DFT results

crystal & symmetry & case & functional & remark & result \\
\hline
orthorhombic Zr$_{3}$Ni$_{4}$Ge$_{4}$ & Immm, #71 & -2.4% biaxial strain in the (001) plane & r2SCAN meta-GGA & - & density of states within about 0.4 eV of the Fermi energy 0.412 states/eV per atom; strain energy per atom 19.40 meV/atom; direction-averaged in-plane stress σ$_{ip}$ (positive for tension) -8.761 GPa \\
tetragonal BaLa$_{2}$Nb$_{2}$O$_{9}$ & I4/mmm, #139 & +1% uniaxial strain along [100] & HSE06 hybrid DFT & - & volume per atom 14 Å3/atom \\
KLaHfTiO6 & F-43m & - & r2SCAN meta-GGA & doubtful & hole eff. mass (directional harmonic avg.) 1.335 mₑ \\
trigonal Y$_{3}$P$_{2}$Bi & P-3m1, #164 & at 1 GPa & HSE06 hybrid DFT & - & density of states within about 0.4 eV of the Fermi energy 0.171 states/eV per atom \\
MgScAl6 & P4/mmm & +1% biaxial strain in the (001) plane & revTPSS & - & density of states within about 0.2 eV of the Fermi energy 0.426 states/eV per atom; direction-averaged in-plane stress σ$_{ip}$ (positive for tension) 1.667 GPa \\
hexagonal NiRu$_{7}$ & P-6m2, #187 & -1.5% biaxial strain in the (10-10) plane, other dimensions held & PET-OMAD-S (machine-learned potential) & - & strain energy per atom 14.09 meV/atom; direction-averaged in-plane stress σ$_{ip}$ (positive for tension) -12.02 GPa \\
tetragonal Ni$_{5}$GaAs & P4/mmm, #123 & - & PET-OMat-S (machine-learned potential) & - & volume per atom 12 Å3/atom \\
tetragonal Fe$_{8}$S$_{4}$TeSe$_{3}$ & I4mm, #107 & +3.6% uniaxial strain along [100] & r2SCAN+D3(BJ) & - & cell parameter along the c axis 10.52 angstrom; density 5.568 g/cc; nearest-neighbor distance averaged over all atoms 2.178 angstrom; shortest Fe nearest-neighbour distance 2.115 angstrom; longest center-to-vertex distance in the Fe coordination polyhedron 2.619 angstrom; average transverse strain -1.423 % \\
tetragonal CuAgB$_{2}$Se$_{4}$ & I-4, #82 & +0.5% biaxial strain in the (001) plane & DFT (PBEsol) & - & volume per atom 18 Å3/atom \\
orthorhombic Sn$_{2}$BAs & Cmcm, #63 & - & SCAN+rVV10 & - & density of states within about 0.2 eV of the Fermi energy 0.413 states/eV per atom \\
monoclinic C$_{16}$H$_{6}$F$_{4}$N$_{2}$O$_{2}$ & P2$_{1}$/c, #14 & - & rVV10 & doubtful & electron effective mass m* 4.09 mₑ \\
WTeO6 & P3 & - & DFT (PBEsol) & - & enthalpy of formation -1.6 eV/atom \\
monoclinic C$_{2}$H$_{9}$N$_{4}$Se$_{4}$P & Cc, #9 & - & HISS & - & electron effective mass m* 1.55 mₑ \\
orthorhombic MgVO$_{3}$ & Cmcm, #63 & -3% biaxial strain in the (010) plane, other dimensions held & r2SCAN meta-GGA & - & net spin moment 0.2 Bohr magnetons per atom \\
Ta5W4Co & P4/mmm & - & HISS & - & density of states within about 0.2 eV of the Fermi energy 0.524 states/eV per atom \\
tetragonal Cr$_{2}$B & I4/mcm, #140 & +2% uniaxial strain along [001] & revTPSS & - & density of states within about 0.2 eV of the Fermi energy 0.813 states/eV per atom; strain energy per atom 4.553 meV/atom; stress along the uniaxial loading direction (positive for tension) 8.033 GPa \\